With r2SCAN+rVV10, we obtain for ScI3 (scandium iodide) [P63/mmc, hexagonal] a binding energy of chains of 94 meV/Å. Calculations on demicheleite-(Br) (BiSBr) with r2SCAN+rVV10 yield a binding energy of chains of 327 meV/Å and a binding energy of chains without the dispersion term of 169 meV/Å.